DFT results

Formula; Symmetry; Method; Bulk modulus [GPa]
MnRu5Al4; P4/mmm; r2SCAN; 218